When a (0001)-oriented surface of Li₄Pm₂TlAl (R3̄m) is calculated with r²SCAN, the surface formation energy is 1.00 J/m^2.
When Ba₂MnO₄ (I4/mmm) is calculated with r2SCAN+U, the energy gain of the lowest magnetic state found (collinear or noncollinear) over the trial's own order is 0.0 meV per magnetic atom, the frozen-geometry noncollinear (NCL) energy gain is 0.0 meV per magnetic atom, the noncollinear stabilization energy relative to the most stable collinear configuration is 0.0 meV per magnetic atom, the energy gain of noncoplanar order over the lowest coplanar or collinear state is 0.0 meV per magnetic atom, the EFM − E_min (minimum over collinear and non-collinear orders) is 27 meV per magnetic atom and the μ₀M (noncollinearity allowed) is 0.00 T.